1. PtSnU (space group P-62m, No. 189), +1% uniaxial strain along [1-100]: PBEsol magnetization M 0.90 Bohr magnetons per atom
2. Fe₃IrSc₂ (space group R-3m, No. 166), spins 120° order: PBEsol magnetization M 0.00 Bohr magnetons per atom
3. Ba₂Mn₃O₅ (space group Immm, No. 71): r2SCAN magnetization M 1.35 Bohr magnetons per atom
4. CdCoF₅ (space group Immm, No. 71), spins alternating (110) planes: HSE06 magnetization M 0.00 Bohr magnetons per atom